Calculated properties

TiNiGeSi [#31], (1 0 0) surface, 7.7 Å film
functional: LDA
density of states within about 0.2 eV of the Fermi level: 0.533 states/eV per atom

W
functional: GGA-PBE
density of states within about 0.2 eV of the Fermi level: 0.446 states/eV per atom
mean Fermi velocity: 8.032 10⁵ m/s

MoN (molybdenum nitride) [#194], (10-10) surface, 7.4 Å film
functional: GGA-PBEsol
density of states within about 0.2 eV of the Fermi level: 0.619 states/eV per atom

Mn2B (manganese boride) [#140]
functional: BLYP
remark: doubtful
density of states within about 0.2 eV of the Fermi level: 0.865 states/eV per atom

FeNiSi4 (iron nickel silicide) [#166], (11-20) surface, 3.8 Å film
functional: LDA
remark: doubtful
density of states within about 0.2 eV of the Fermi level: 0.482 states/eV per atom

HfNbCN [#123], (1 1 0) surface, 11.2 Å film
functional: GGA-PBE
density of states within about 0.2 eV of the Fermi level: 0.418 states/eV per atom

PaPt3 intermetallic [#194], (0001) surface, 10.1 Å film
functional: LDA
density of states within about 0.2 eV of the Fermi level: 0.713 states/eV per atom

Ta2Mo [Fmmm], (001) surface, 13.6 Å film
functional: SCAN
density of states within about 0.2 eV of the Fermi level: 0.927 states/eV per atom

hexagonal antiperovskite NaBa3N
functional: GGA-PBEsol
density of states within about 0.2 eV of the Fermi level: 0.776 states/eV per atom

CoSi2 (cobalt silicide), (110) slab, about 10 Å thick
functional: GGA-PBEsol
density of states within about 0.2 eV of the Fermi level: 0.482 states/eV per atom

MgLa6In [Cm]
functional: GGA-PBE
density of states within about 0.2 eV of the Fermi level: 1.380 states/eV per atom

WMoC2 [Imm2], (100) surface, 5.8 Å film
functional: GGA-PBE
density of states within about 0.2 eV of the Fermi level: 0.585 states/eV per atom

Pd2GeSi [P21/m], (010) surface, 5.2 Å film
functional: GGA-PBE
remark: doubtful
density of states within about 0.2 eV of the Fermi level: 0.409 states/eV per atom

IrCoGeSi, (100) slab, about 14 Å thick (on the ordered crystal's own axes), with Ta for the outermost Ge
functional: r²SCAN
density of states within about 0.2 eV of the Fermi level: 0.426 states/eV per atom

Td-WTe2, nanosheet, 2 layers
functional: LDA
density of states within about 0.2 eV of the Fermi level: 0.182 states/eV per atom

TaNb2C3 (tantalum niobium carbide) [#139], (0 0 1) surface, 6.7 Å film
functional: r²SCAN
density of states within about 0.2 eV of the Fermi level: 0.348 states/eV per atom

Cs2IrCl6 (cesium iridium chloride) [#225], (1 1 1) surface, 11.7 Å film
functional: GGA-PBEsol
density of states within about 0.2 eV of the Fermi level: 0.768 states/eV per atom
spin polarisation near the Fermi level: -85.75 %
largest spin moment on one atom: 0.600 μB

orthorhombic NiGe [#62]
functional: vdW-DF-cx
density of states within about 0.2 eV of the Fermi level: 0.315 states/eV per atom

LuY intermetallic [#166]
functional: GGA-PBEsol
density of states within about 0.2 eV of the Fermi level: 1.415 states/eV per atom

AgCu2Sn intermetallic [#11], (0 1 0) surface, 4.5 Å film
functional: GGA-PBE
density of states within about 0.2 eV of the Fermi level: 0.566 states/eV per atom

RuCo5Ni intermetallic [#8], (0 1 0) surface, 6.3 Å film
functional: GGA-PBE
density of states within about 0.2 eV of the Fermi level: 1.486 states/eV per atom
spin polarisation near the Fermi level: -38.59 %
largest spin moment on one atom: 1.933 μB

rock-salt HfN [Fm-3m], (001) surface, 9.1 Å film
functional: GGA-PBEsol
density of states within about 0.2 eV of the Fermi level: 0.437 states/eV per atom

RhRu2 intermetallic [#164]
functional: LDA
density of states within about 0.2 eV of the Fermi level: 0.986 states/eV per atom
mean Fermi velocity: 5.507 10⁵ m/s

CoNiSi2 (cobalt nickel silicide) [#31], (0 1 0) surface, 5.2 Å film
functional: GGA-PBEsol
density of states within about 0.2 eV of the Fermi level: 0.976 states/eV per atom

TiVO4 (titanium vanadium oxide) [#119], (1 0 0) surface, 7.5 Å film
functional: LDA
density of states within about 0.2 eV of the Fermi level: 0.456 states/eV per atom
spin polarisation near the Fermi level: 70.79 %
largest spin moment on one atom: 0.980 μB

TiPdSi2 (titanium palladium silicide) [#31], (1 0 0) surface, 7.8 Å film
functional: GGA-PBEsol
density of states within about 0.2 eV of the Fermi level: 0.470 states/eV per atom

FeCrSi2 (iron chromium silicide) [#4], (0 0 1) surface, 4.5 Å film
functional: GGA-PBEsol
density of states within about 0.2 eV of the Fermi level: 1.015 states/eV per atom
spin polarisation near the Fermi level: 11.96 %
largest spin moment on one atom: 1.423 μB

HfNb2CN2 [Immm], (001) surface, 4.7 Å film
functional: GGA-PBE
density of states within about 0.2 eV of the Fermi level: 0.486 states/eV per atom

VAu4 intermetallic [#87], (1 1 0) surface, 9.2 Å film
functional: rSCAN
density of states within about 0.2 eV of the Fermi level: 0.446 states/eV per atom
spin polarisation near the Fermi level: 46.06 %
largest spin moment on one atom: 2.299 μB

delta-Ni3Sb, (1 0 0) surface, 8.4 Å film
functional: revPBE
density of states within about 0.2 eV of the Fermi level: 0.928 states/eV per atom

MnSi2 (manganese silicide) [#140]
functional: GGA-PBE
density of states within about 0.2 eV of the Fermi level: 0.621 states/eV per atom

WAl4 intermetallic [#87], (1 1 0) surface, 4.6 Å film
functional: GGA-PBE
density of states within about 0.2 eV of the Fermi level: 0.791 states/eV per atom